Simulation summary

Within HSE06 on r²SCAN geometries, a Ga atom (bonded to 5 O; 2.41 Å from the defect) at an O vacancy holding two H (charge 0; as two H on metals; the missing O was bonded to 2 Ga; nearest metals Ga at 1.7 Å, Ga at 1.9 Å, Ga at 2.6 Å, In at 3.4 Å and In at 3.5 Å) in amorphous In-Ga oxide (In:Ga = 1:2) (remark: such values missed their lab check; a learned potential made the glass; includes a lasting rearrangement of the glass) is found to have a ⁷¹Ga quadrupolar coupling constant C_Q of 18.3 MHz.

Within HSE06 on r²SCAN geometries, a Ga atom (bonded to 6 O at 1.92 to 2.26 Å) in amorphous In-Ga-Zn oxide (In:Ga:Zn = 2:3:1) (defect-free, quenched sample 4) (remark: such values missed their lab check; a learned potential made the glass; the sign means little, as η is near 1) is found to have a ⁷¹Ga quadrupolar coupling constant C_Q of -11.9 MHz.

Within HSE06 on r²SCAN geometries, a Ga atom (bonded to 4 O; 3.32 Å from the defect) at interstitial H (charge +1; as a hydroxyl; nearest metals Ga at 2.4 Å, Ga at 2.5 Å, In at 2.5 Å, Ga at 2.7 Å and Ga at 3.3 Å) in non-crystalline In-Ga oxide of metal composition In:Ga = 1:5 (remark: such values missed their lab check; a learned potential made the glass; the sign means little, as η is near 1) is found to have a ⁷¹Ga quadrupolar coupling constant C_Q of 16.4 MHz.

Within r²SCAN, a Ga atom (with a share of the trapped electrons; neighbours O at 1.84, 1.84 and 1.87 Å; nearest metal Ga at 2.39 Å; 1.76 Å from the defect) at an O vacancy with one H 2.2 Å away (charge -1; as H on metal; the missing O was bonded to 2 Ga and 1 Zn; the metals nearest to the vacant site are Ga at 1.6 Å, Ga at 1.7 Å, Zn at 2.4 Å, Ga at 3.0 Å and Ga at 3.1 Å) in non-crystalline Ga-Zn oxide of metal composition Ga:Zn = 5:1 (remark: such values missed their lab check; a learned potential made the glass; metals trap two of the electrons) is found to have a ⁷¹Ga quadrupolar coupling constant C_Q of -12.5 MHz and a quadrupolar asymmetry parameter η_Q of 0.63.

A Ga atom (bonded to 5 O at 1.82 to 2.28 Å) in non-crystalline Ga2O3 (defect-free, quenched sample 6) was studied in r²SCAN (remark: such values missed their lab check; a learned potential made the glass), where its ⁷¹Ga quadrupolar coupling constant C_Q equals 19.2 MHz and its quadrupolar asymmetry parameter η_Q equals 0.58.

Within LAK on r²SCAN geometries, a Ga atom (bonded to 4 O; 3.24 Å from the defect) at an O vacancy (charge 0; the missing O was bonded to 1 In, 1 Ga and 1 Zn; nearest metals Zn at 1.6 Å, Ga at 1.6 Å, In at 2.2 Å, Ga at 3.2 Å and Ga at 3.7 Å) in a-InGaZnO (In:Ga:Zn = 3:2:1) (remark: such values missed their lab check; a learned potential made the glass; the sign means little, as η is near 1) is found to have a ⁷¹Ga quadrupolar coupling constant C_Q of 20.0 MHz.

Within HSE06 on r²SCAN geometries, a Ga atom (bonded to 4 O at 1.83 to 1.87 Å) (the lower in coupling of 2 such) in non-crystalline Ga-Zn oxide of metal composition Ga:Zn = 2:1 (defect-free, quenched sample 5) (remark: such values missed their lab check; a learned potential made the glass) is found to have a ⁷¹Ga quadrupolar coupling constant C_Q of -13.3 MHz.

Within LAK on r²SCAN geometries, a Ga atom (bonded to 4 O; 3.22 Å from the defect) at an O vacancy (charge +2; the missing O was bonded to 2 Ga and 1 Zn; nearest metals Ga at 2.2 Å, Zn at 2.5 Å, Ga at 2.9 Å, Ga at 3.0 Å and Ga at 3.2 Å) in amorphous In-Ga-Zn oxide (In:Ga:Zn = 1:4:1) (remark: such values missed their lab check; a learned potential made the glass; includes a lasting rearrangement of the glass) is found to have a ⁷¹Ga quadrupolar coupling constant C_Q of -24.3 MHz.

Within LAK on r²SCAN geometries, a Ga atom (bonded to 5 O; 3.48 Å from the defect) at interstitial H (charge -1; as a hydroxyl; nearest metals In at 2.8 Å, In at 2.8 Å, In at 3.0 Å, In at 3.0 Å and In at 3.2 Å) in non-crystalline In-Ga oxide of metal composition In:Ga = 2:1 (remark: such values missed their lab check; a learned potential made the glass; metals trap two of the electrons, and in HSE06 such forms are almost never as stable as charge +1; includes a lasting rearrangement of the glass) is found to have a ⁷¹Ga quadrupolar coupling constant C_Q of -18.3 MHz.

Within LAK on r²SCAN geometries, a Ga atom (bonded to 5 O; 3.59 Å from the defect) at an O vacancy (charge +2; the missing O was bonded to 1 In, 1 Ga and 1 Zn; nearest metals Ga at 2.4 Å, In at 2.5 Å, Zn at 2.6 Å, Ga at 2.8 Å and Zn at 3.3 Å) in amorphous InGaZnO4 of low density (5.24 g/cm³) (remark: such values missed their lab check; a learned potential made the glass) is found to have a ⁷¹Ga quadrupolar coupling constant C_Q of -18.7 MHz.

A Ga atom (bonded to 4 O; 3.35 Å from the defect) at interstitial H (charge -1; as H on metal; nearest metals Ga at 1.5 Å, Ga at 1.7 Å, Ga at 2.9 Å, In at 3.0 Å and In at 3.3 Å) in non-crystalline In-Ga oxide of metal composition In:Ga = 1:1 was studied in HSE06 on r²SCAN geometries (remark: such values missed their lab check; a learned potential made the glass; usually not the lowest form at this charge), where its ⁷¹Ga quadrupolar coupling constant C_Q equals -11.8 MHz.

A Ga atom (bonded to 4 O at 1.84 to 1.89 Å) in a-InGaZnO (In:Ga:Zn = 2:1:3) (defect-free, quenched sample 4) was studied in r²SCAN (remark: such values missed their lab check; a learned potential made the glass), where its ⁷¹Ga quadrupolar coupling constant C_Q equals -16.7 MHz and its quadrupolar asymmetry parameter η_Q equals 0.44.

A Ga atom (bonded to 4 O; 2.86 Å from the defect) at an O vacancy holding one H (charge -1; as H on metal; the missing O was bonded to 1 Ga and 2 Zn; nearest metals Zn at 1.5 Å, Ga at 1.6 Å, Zn at 1.9 Å, Ga at 3.2 Å and Zn at 3.2 Å) in non-crystalline Ga-Zn oxide of metal composition Ga:Zn = 1:2 was studied in LAK on r²SCAN geometries (remark: such values missed their lab check; a learned potential made the glass; metals trap two of the electrons, and in HSE06 such forms are almost never as stable as charge +1), where its ⁷¹Ga quadrupolar coupling constant C_Q equals 8.1 MHz.

Within HSE06 on r²SCAN geometries, a Ga atom (bonded to 5 O; 3.66 Å from the defect) at an O vacancy (charge +2; the missing O was bonded to 2 In, 1 Ga and 1 Zn; nearest metals In at 2.3 Å, In at 2.5 Å, Ga at 2.5 Å, Zn at 2.5 Å and In at 3.3 Å) in amorphous In-Ga-Zn oxide (In:Ga:Zn = 1:2:1) (remark: such values missed their lab check; a learned potential made the glass) is found to have a ⁷¹Ga quadrupolar coupling constant C_Q of 13.3 MHz.

A Ga atom (bonded to 4 O at 1.83 to 1.89 Å) in a-InGaZnO (In:Ga:Zn = 1:3:2) (defect-free, quenched sample 6) was studied in HSE06 on r²SCAN geometries (remark: such values missed their lab check; a learned potential made the glass; the sign means little, as η is near 1), where its ⁷¹Ga quadrupolar coupling constant C_Q equals -14.3 MHz.